## Br$_{6}$PdSr (space group R$\bar{3}$), uniaxial strain ∥ [1$\bar{1}$00]: -1%
DFT-LDA results
energy relative to the unstrained structure: 0.195 meV per atom
uniaxial normal stress (compression negative): -0.221 GPa

## ordered Sr$_{0.25}$Ca$_{1.75}$Ni (space group P1), under biaxial strain of +4.5% in the (100) plane
MACE-MPA-0 (machine-learned potential) results
energy relative to the unstrained structure: 13.37 meV per atom
average in-plane normal stress (+ tensile, − compressive): 1.470 GPa

## rocksalt tin monotelluride, uniaxial strain ∥ [001]: -1.6%
rVV10 results
energy relative to the unstrained structure: 3.777 meV per atom
uniaxial normal stress (compression negative): -1.954 GPa

## B$_{4}$Mo$_{3}$Pt (space group Pmmm), uniaxial strain ∥ [100]: +1.5%
PET-OMat-S (machine-learned potential) results
energy relative to the unstrained structure: 1.741 meV per atom
uniaxial normal stress (compression negative): 3.585 GPa

## AuCa$_{2}$Pt (space group Amm2), uniaxial strain ∥ [100]: +2.4%
r²SCAN+SOC results
remark: doubtful
energy relative to the unstrained structure: 2.018 meV per atom

## ordered CdS$_{0.75}$Se$_{0.25}$ (space group Pm), +1.5% [100]/[001] shear strain
Stillinger-Weber (force field) results
energy relative to the unstrained structure: 0.711 meV per atom
shear stress τ: 0.565 GPa

## carbon disulphide (space group Pa$\bar{3}$), under biaxial strain of +0.8% in the (001) plane
r²SCAN+D3(BJ) results
energy relative to the unstrained structure: 0.047 meV per atom
average in-plane normal stress (+ tensile, − compressive): 0.098 GPa

## Fe5CoNi2 (space group I4/mmm), -1% biaxial strain in the (001) plane
MACE-MPA-0 (machine-learned potential) results
energy relative to the unstrained structure: 1.286 meV per atom
average in-plane normal stress (+ tensile, − compressive): -1.859 GPa